DFT results

1. LuAg2O4 [I4_1/a]: DFT (r2SCAN) atomic volume 12 A^3/atom
2. Cd4ZnS4Se [R3m]: DFT (r2SCAN) atomic volume 25 A^3/atom
3. Gd2Co2BC3 [P1]: PET-OMat-S (machine-learned potential) atomic volume 13 A^3/atom
4. Ag6AsPS6 [R3]: DFT (r2SCAN) atomic volume 21 A^3/atom
5. Sn2Ge2Si9C [Cm]: HISS atomic volume 20 A^3/atom
6. YMoW3Cu3O12 [R-3]: DFT (r2SCAN) atomic volume 11 A^3/atom
7. LaPtAs [P-6m2]: DFT (r2SCAN) atomic volume 23 A^3/atom
8. Ti4CoNiAl5 [Pm]: HSEsol atomic volume 15 A^3/atom
9. Zn4Hg4TeSSe6 [Pm]: DFT (r2SCAN) atomic volume 26 A^3/atom
10. MgAl2Se4 [I-42m]: AM05 atomic volume 26 A^3/atom
11. LaRu2Ge2 [I4/mmm]: DFT (r2SCAN) atomic volume 19 A^3/atom
12. AuSnSb2 [Cmmm]: DFT (PBEsol) atomic volume 25 A^3/atom